{"formula": "Ir₃Ni₅Si₈", "sg": "Cm", "case": "neutral Ni vacancy (V(Ni)) (next to 2 Ir, 2 Ni and 6 Si), 32-atom cell", "xc": "r²SCAN", "avg. 1NN radial relaxation around the defect (+ outward, − inward) [Å]": -0.033, "largest displacement of a host atom [Å]": 0.200}
{"formula": "Ti₃MnRh₄", "sg": "P4/mmm", "case": "neutral Ti vacancy (V(Ti)) (next to 8 Rh and 6 Ti), 32-atom cell", "xc": "GGA-PBEsol", "remark": "not the ground state", "avg. 1NN radial relaxation around the defect (+ outward, − inward) [Å]": -0.037, "largest displacement of a host atom [Å]": 0.196}
{"formula": "CdSn₄Te₅", "sg": "I4/mmm", "case": "neutral Te vacancy (V(Te)) (next to 1 Cd and 5 Sn), 50-atom cell", "xc": "r²SCAN", "avg. 1NN radial relaxation around the defect (+ outward, − inward) [Å]": -0.097, "largest displacement of a host atom [Å]": 0.614}
{"formula": "BaGa₂O₄", "sg": "Ama2", "case": "neutral Ba vacancy (V(Ba)), 42-atom cell", "xc": "HSE", "avg. 1NN radial relaxation around the defect (+ outward, − inward) [Å]": 0.276, "largest displacement of a host atom [Å]": 1.117}
{"formula": "In₅As₂Sb₃", "sg": "C2/m", "case": "neutral In vacancy (V(In)) (site 3 of 3), 30-atom cell", "xc": "GGA-PBEsol", "avg. 1NN radial relaxation around the defect (+ outward, − inward) [Å]": -0.399, "largest displacement of a host atom [Å]": 2.068}
{"formula": "TaRu3", "sg": "C2/m", "case": "neutral Ru vacancy (site 3 of 3), 32-atom cell", "xc": "r²SCAN", "avg. 1NN radial relaxation around the defect (+ outward, − inward) [Å]": -0.018, "largest displacement of a host atom [Å]": 0.096}
{"formula": "Fr₂HCl", "sg": "R3̄m", "case": "neutral Fr vacancy (V(Fr)), 28-atom cell", "xc": "r²SCAN", "avg. 1NN radial relaxation around the defect (+ outward, − inward) [Å]": 0.298, "largest displacement of a host atom [Å]": 0.350}
{"formula": "La₆Bi₃SbTe₂", "sg": "C2/m", "case": "neutral Te vacancy (V(Te)), 36-atom cell", "xc": "r²SCAN", "avg. 1NN radial relaxation around the defect (+ outward, − inward) [Å]": 0.004, "largest displacement of a host atom [Å]": 0.026}